Computed values

α-cristobalite SiO2(101) slab with 4.9 single Si–OH groups per square nanometer of surface, reaction O-H* + O-AlMe2* → (O)2AlMe* + CH4 (later ligand exchange; following O-H* + AlMe3 → O-AlMe2* + CH4; the grafted Al is bonded to one O and one OH of the surface), slab area 1.63 nm² per cell | transition-state theory on RPBE//r2SCAN+rVV10 (remark: r2SCAN+rVV10 missed its lab check on barriers) | log_10 of the elementary rate constant k in s⁻¹ for passage over the barrier at T = 100 °C: 7.2 | log_10 of the elementary rate constant k in s⁻¹ for passage over the barrier at T = 200 °C: 8.6 | log_10 of the elementary rate constant k in s⁻¹ for passage over the barrier at T = 300 °C: 9.4 | log_10 of the elementary rate constant k in s⁻¹ for passage over the barrier at T = 400 °C: 10.0
Ge(100)-(2×1), with one SH and one H on each dimer, and every SH on the same side of the row, etch step (*Ge)2(*GeH)Ge(SH) + HF(g) + HF(g) → (*Ge)(*GeH)GeF(SH) + *GeH + HF(g) (HF breaking the Ge-Ge back bond, with a second HF as the proton's relay), at a site where one Ge atom starts bonded to S at 2.26, Ge at 2.45, Ge at 2.46, Ge at 2.50 Å, 1.28 nm² cell | transition-state theory on ωB97M-V//r2SCAN+rVV10 (remark: r2SCAN+rVV10 missed its lab check on barriers) | log10 k_ads→TS (s⁻¹) at 25 °C, adsorbed state as reactant: -13.6 | log10 k_ads→TS (s⁻¹) at 250 °C, adsorbed state as reactant: -2.2 | log10 k_ads→TS (s⁻¹) at 600 °C, adsorbed state as reactant: 3.8
(100) surface of Si0.5Ge0.5 in the 2×1 reconstruction with one H at each end of every dimer, etch step (*Ge)(*Si)Ge(OH)2 + H2O(g) + H2O(g) → (*Ge)Ge(OH)3 + *SiH + H2O(g) (H2O breaking the Ge-Si back bond, with a second H2O as the proton's relay; once the site has reacted with 1 H2O), the Ge whose 2.40 Å bond is severed, initially bonded to O (1.79, 1.80 Å), Si (2.40 Å) and Ge (2.44 Å), simulation cell of 1.22 nm² | transition-state theory on HSE06-D3(BJ)//r2SCAN+rVV10 (remark: r2SCAN+rVV10 missed its lab check on barriers; a lower path may exist; one random arrangement of the alloy) | log10 of the elementary-step rate constant in s⁻¹ from the adsorbed state at T = 25 °C: -26.1 | log10 of the elementary-step rate constant in s⁻¹ from the adsorbed state at T = 250 °C: -10.0 | log10 of the elementary-step rate constant in s⁻¹ from the adsorbed state at T = 600 °C: -1.5
(11-20) surface of 4H-SiC with H adsorbed on the remaining sites, reaction CH3* + H* → CH2* + H2(g) (elimination from an adsorbed fragment; the group's H leaves with the other site's H) at two bonded surface atoms (Si-CH3 and C-H), slab area 1.07 nm² per cell | transition-state theory on rev-vdW-DF2//r2SCAN+rVV10 (remark: not checked against measurements) | log_10 of the elementary rate constant k in s⁻¹ for passage over the barrier at T = 1100 °C: -0.6 | log_10 of the elementary rate constant k in s⁻¹ for passage over the barrier at T = 1350 °C: 1.8 | log_10 of the elementary rate constant k in s⁻¹ for passage over the barrier at T = 1600 °C: 3.5
hydroxylated rutile SnO2(110), with 4.7 terminal OH and 4.7 bridging OH per nm², reaction O-H* + ZnMe2 → O-ZnMe* + CH4 (first ligand exchange), 1.29 nm² cell | transition-state theory on rev-vdW-DF2//r2SCAN+rVV10 (remark: r2SCAN+rVV10 missed its lab check on barriers; sensitive to the slab's thickness) | log10 k_ads→TS (k in s⁻¹) at 300 °C: 9.4 | log10 k_ads→TS (k in s⁻¹) at 400 °C: 9.8
bare silicon (001) wafer surface, 2×1 reconstructed, reaction GeH3Cl(g) → GeH3* + Cl* (dissociative adsorption; the two halves go to facing atoms of two dimer rows) at whichever two nearby dimer atoms give the lowest path (bare Si and bare Si), periodic surface cell, 2.36 nm² | transition-state theory on rev-vdW-DF2//r2SCAN+rVV10 (remark: r2SCAN+rVV10 missed its lab check on barriers; a state with two lone dangling bonds may have a lower, spin-polarized form; the saddle may be that of another motion) | log10 k_ads→TS (k in s⁻¹) at 400 °C: 11.2 | log10 k_ads→TS (k in s⁻¹) at 600 °C: 11.3 | log10 k_ads→TS (k in s⁻¹) at 800 °C: 11.5
non-crystalline Si3N4 with surface concentrations [NH2] = 4.3 nm⁻² and [NH] = 4.3 nm⁻², etch step (*N)Si(OH)3 + H2O(g) → *NH + Si(OH)4(g) (H2O breaking the last Si-N back bond; once the site has reacted with 2 H2O), reaction site: Si, initial bonds to O: 1.62, 1.64 and 1.64 Å, to N: 1.75 Å, bond broken: 1.75 Å, cell area: 1.16 nm² | transition-state theory on RPBE//r2SCAN+rVV10 (remark: r2SCAN+rVV10 missed its lab check on barriers; its edge-sharing tetrahedra may be unusually reactive; one patch of a glass that a learned potential made; one site of one small amorphous model; the surface is metastable, as it has a lower form) | log10 of the elementary-step rate constant in s⁻¹ from the adsorbed state at T = 25 °C: -16.9
(111)A-oriented InP with a clean 2×2 surface, reaction AsH2C(CH3)3(g) → AsHC(CH3)3* + H* (dissociative adsorption; AsHC(CH3)3 goes to the In atom and H to the P atom) at two bonded surface atoms (bare In and bare P), periodic surface cell, 1.80 nm² | transition-state theory on HSE06-D3(BJ)//r2SCAN+rVV10 (remark: r2SCAN+rVV10 missed its lab check on barriers) | log10 k_ads→TS (k in s⁻¹) at 400 °C: 6.1 | log10 k_ads→TS (k in s⁻¹) at 550 °C: 7.3 | log10 k_ads→TS (k in s⁻¹) at 700 °C: 8.1
clean AlAs(001)-c(4×4)β, reaction AsH2C(CH3)3(g) → AsHC(CH3)3* + H* (dissociative adsorption) at the two atoms of one dimer (bare As and bare As), the dimer is the middle one of its block, 1.28 nm² cell | transition-state theory on HSE06-D3(BJ)//r2SCAN+rVV10 (remark: r2SCAN+rVV10 missed its lab check on barriers) | log10 k_ads→TS (k in s⁻¹) at 400 °C: -0.8 | log10 k_ads→TS (k in s⁻¹) at 550 °C: 1.7 | log10 k_ads→TS (k in s⁻¹) at 700 °C: 3.5
OH-covered a-Ta2O5 with 4.7 OH nm⁻², reaction O-H* + O-TaCl4* → (O)2TaCl3* + HCl (later ligand exchange; following O-H* + TaCl5 → O-TaCl4* + HCl; the grafted Ta is bonded to one O of the surface; one surface proton has also moved), periodic surface cell, 1.27 nm² | transition-state theory on ωB97M-V//r2SCAN+rVV10 (remark: r2SCAN+rVV10 missed its lab check on barriers; may be largely strain; one patch of a glass that a learned potential made) | log10 of the rate coefficient for crossing the barrier, in s⁻¹, at 100 °C: 3.1 | log10 of the rate coefficient for crossing the barrier, in s⁻¹, at 200 °C: 5.0 | log10 of the rate coefficient for crossing the barrier, in s⁻¹, at 300 °C: 6.3 | log10 of the rate coefficient for crossing the barrier, in s⁻¹, at 400 °C: 7.2
clean GaN(10-10) surface, reaction AlCl3(g) → AlCl2* + Cl* (dissociative adsorption; AlCl2 goes to the N atom and Cl to the Ga atom) at two top atoms that face each other across a trough (bare Ga and bare N), periodic surface cell, 1.32 nm² | transition-state theory on rev-vdW-DF2//r2SCAN+rVV10 (remark: r2SCAN+rVV10 missed its lab check on barriers) | log10 k_ads→TS (k in s⁻¹) at 700 °C: 11.0 | log10 k_ads→TS (k in s⁻¹) at 900 °C: 11.2 | log10 k_ads→TS (k in s⁻¹) at 1100 °C: 11.4
α-Al2O3(0001) hydroxylated to 15.3 bridging OH/nm², reaction O-H* + (O)2SiH2* → (O)3SiH* + H2 (later ligand exchange; following O-H* + SiH2Cl2 → O-SiH2Cl* + HCl and then O-H* + O-SiH2Cl* → (O)2SiH2* + HCl; the grafted Si is bonded to two O of the surface), slab area 1.37 nm² per cell | transition-state theory on r2SCAN+rVV10 (remark: this method missed its lab check on barriers) | log_10 of the elementary rate constant k in s⁻¹ for passage over the barrier at T = 100 °C: -3.7 | log_10 of the elementary rate constant k in s⁻¹ for passage over the barrier at T = 200 °C: -0.3 | log_10 of the elementary rate constant k in s⁻¹ for passage over the barrier at T = 300 °C: 2.0 | log_10 of the elementary rate constant k in s⁻¹ for passage over the barrier at T = 400 °C: 3.5
Ti(0001) with a terrace F coverage of 7.6 nm⁻², etch step *TiF2 + *F → TiF3(g) (the Ti is an adatom, and takes F from the terrace), 1.19 nm^2 surface supercell | transition-state theory on r2SCAN+rVV10 (remark: not checked against measurements; a higher saddle may lie on the way; r2SCAN+rVV10's magnetism here may be an artefact; the products lie above the transition state) | log10 of the rate coefficient for barrier crossing in s⁻¹ at 25 °C: -2.3 | log10 of the rate coefficient for barrier crossing in s⁻¹ at 250 °C: 4.4 | log10 of the rate coefficient for barrier crossing in s⁻¹ at 600 °C: 8.0
bare monoclinic HfO2(-111), reaction H2O → OH* + H* (dissociative adsorption), slab area 1.31 nm² per cell | transition-state theory on r2SCAN+rVV10 (remark: this method missed its lab check on barriers; a lower path may exist) | log10 surface reaction rate constant (s⁻¹, from the adsorbed state, 100 °C): 9.7 | log10 surface reaction rate constant (s⁻¹, from the adsorbed state, 200 °C): 10.3 | log10 surface reaction rate constant (s⁻¹, from the adsorbed state, 300 °C): 10.8 | log10 surface reaction rate constant (s⁻¹, from the adsorbed state, 400 °C): 11.1
Ta(110) with a terrace Cl coverage of 4.9 nm⁻², etch step *TaCl2 + *Cl → TaCl3(g) (the Ta is an adatom, and takes Cl from the terrace), 1.23 nm^2 surface supercell | transition-state theory on rev-vdW-DF2//r2SCAN+rVV10 (remark: not checked against measurements; a higher saddle may lie on the way; the products lie above the transition state) | log10 of the rate coefficient for barrier crossing in s⁻¹ at 25 °C: 4.9 | log10 of the rate coefficient for barrier crossing in s⁻¹ at 250 °C: 8.1 | log10 of the rate coefficient for barrier crossing in s⁻¹ at 600 °C: 9.8
bare monoclinic WO3(001), reaction WF6 → WF5* + F* (dissociative adsorption), periodic surface cell, 1.08 nm² | transition-state theory on r2SCAN+rVV10 (remark: this method missed its lab check on barriers) | log10 k_ads→TS (k in s⁻¹) at 300 °C: 7.3 | log10 k_ads→TS (k in s⁻¹) at 400 °C: 7.8